* CaMn<sub>2</sub>Bi<sub>2</sub> (space group P2<sub>1</sub>/m), (010) face, 6.1 Å film: r2SCAN (remark: not the ground state) magnetization M 1.55 μ_B/atom
* Co<sub>3</sub>Ni<sub>5</sub> (space group P2/m): HSE06 magnetization M 1.17 μ_B/atom
* CoCrAs<sub>2</sub> (space group Pmn2<sub>1</sub>), (010) face, 10.7 Å film: PBEsol magnetization M 0.66 μ_B/atom
* Co<sub>3</sub>Zn (space group R-3m), (11-20) face, 6.3 Å film: HSE06 magnetization M 1.44 μ_B/atom
* MnPt<sub>2</sub>Al (space group P4/mmm), (110) face, 8.0 Å film: PBEsol (remark: not the ground state) magnetization M 1.02 μ_B/atom
* Ir<sub>8</sub>Rh<sub>2</sub>Co (space group C2/m), (100) face, 13.2 Å film: HSE06 magnetization M 0.27 μ_B/atom
* manganese gallium oxide (space group C2/m), (010) face, 6.0 Å film: HISS (remark: not the ground state) magnetization M 0.71 μ_B/atom
* Fe2Rh3Cu (space group P-3m1), (10-10) surface, 3.6 Å film: r2SCAN magnetization M 1.68 μ_B/atom
* MnCoPtGa (space group F-43m), (110) face, 8.4 Å film: PBEsol magnetization M 1.20 μ_B/atom
* BaVF<sub>6</sub> (space group R-3m), (11-20) face, 3.7 Å film: HISS magnetization M 0.12 μ_B/atom
* Co2GaGe (space group Fm-3m), (110) surface, 6.1 Å film: r2SCAN magnetization M 0.33 μ_B/atom
* Co8Si (space group I4/mmm), (110) surface, 10.4 Å film: r2SCAN magnetization M 1.57 μ_B/atom
* Co<sub>2</sub>Ni (space group I4/mmm), (100) face, 4.9 Å film: PBEsol magnetization M 1.39 μ_B/atom
* Mn<sub>2</sub>NiAl<sub>3</sub> (space group P4/mmm), (110) face, 7.8 Å film: WC magnetization M 0.97 μ_B/atom
* Hf4VS8Se2 (space group Cm), sheet, 1 layer: HISS magnetization M 0.07 μ_B/atom
* YMoW<sub>3</sub>Cu<sub>3</sub>O<sub>12</sub> (space group R-3): PBEsol magnetization M 0.03 μ_B/atom
* CsKNaUCl<sub>6</sub> (space group F-43m): PBEsol+U magnetization M 0.30 μ_B/atom
* Mg<sub>4</sub>VO<sub>5</sub> (space group I4/m), (001) face, 4.2 Å film: PBEsol (remark: not the ground state) magnetization M 0.29 μ_B/atom
* Pd<sub>4</sub>Co<sub>3</sub>CuO<sub>8</sub> (space group R-3m): r2SCAN magnetization M 0.10 μ_B/atom
* Ti<sub>2</sub>NiAl<sub>3</sub> (space group P6<sub>3</sub>/mmc), (10-10) face, 8.8 Å film: HSE12s magnetization M 0.49 μ_B/atom
* WCoGe (space group P-62m), (10-10) surface, 5.2 Å film: HSE12s magnetization M 0.83 μ_B/atom
* NpOS (space group P4/nmm), (100) face, 9.4 Å film: PBEsol magnetization M 1.00 μ_B/atom
* GeTiSe<sub>3</sub> (space group R-3): rVV10 magnetization M 0.05 μ_B/atom
* K2VBr6, (111) film, about 12 Å thick (on the ordered crystal's own axes), with Cs for the outermost K: r2SCAN magnetization M 0.11 μ_B/atom
* Fe<sub>3</sub>As (space group P6<sub>3</sub>/mmc), (10-10) face, 13.0 Å film: HSE03 magnetization M 2.12 μ_B/atom
* Co<sub>3</sub>Ni (space group Pmmn), (001) face, 12.8 Å film: PBEsol magnetization M 1.42 μ_B/atom
* Fe<sub>2</sub>Co (space group I4/mmm), (110) face, 5.9 Å film: r2SCAN magnetization M 2.53 μ_B/atom
* orthorhombic barium vanadium trisulfide: HISS magnetization M 0.20 μ_B/atom
* CaPdMnGe2 (space group I-4m2), (100) surface, 6.2 Å film: r2SCAN magnetization M 0.80 μ_B/atom
* HoAu<sub>2</sub> (space group I4/mmm): PBEsol+U magnetization M 1.35 μ_B/atom
* RhCo2Ni2Al5 (space group P4/mmm), (110) surface, 6.1 Å film: HSE06 magnetization M 0.23 μ_B/atom
* CoPd (space group P-6m2), (11-20) face, 6.6 Å film: HSE06 magnetization M 1.18 μ_B/atom